{"compound": "YRu2(10-12) slab", "space_group": "No. 194", "method": "r2SCAN+rVV10", "work function φ [eV]": 3.50}
{"compound": "Y8WNi8Bi7(112) slab", "space_group": "No. 216", "method": "DFT-r2SCAN", "work function φ [eV]": 3.44}
{"compound": "TaW2(010) slab", "space_group": "No. 69", "method": "DFT-r2SCAN", "work function φ [eV]": 4.84}
{"compound": "FeCoB", "space_group": "Fmmm", "system": "(101) surface", "method": "DFT-r2SCAN", "work function φ [eV]": 4.40}
{"compound": "PbLaO(102) slab", "space_group": "No. 129", "method": "DFT-r2SCAN", "work function φ [eV]": 3.02}
{"compound": "ZrPdGa2(110) slab", "space_group": "No. 62", "method": "DFT-r2SCAN", "work function φ [eV]": 4.18}
{"compound": "MnCoAl5", "space_group": "Cmcm", "system": "(130) surface", "method": "DFT-r2SCAN", "work function φ [eV]": 4.20}
{"compound": "Ti2Pd9Sb", "space_group": "P4/mmm", "system": "(113) surface", "method": "DFT-r2SCAN", "work function φ [eV]": 4.86}
{"compound": "Ca11Cu4In9", "space_group": "Cmmm", "system": "(120) surface", "method": "r2SCAN+rVV10", "work function φ [eV]": 3.21}
{"compound": "Ti2Be2Ga(111) slab", "space_group": "No. 65", "method": "DFT-r2SCAN", "work function φ [eV]": 4.29}
{"compound": "Mn5Si3-type Zr5Si3", "space_group": "P63/mcm", "system": "(0001) surface", "method": "DFT-PBEsol", "work function φ [eV]": 3.36}
{"compound": "EuMoO4(114) slab", "space_group": "No. 88", "method": "r2SCAN+U", "work function φ [eV]": 4.04}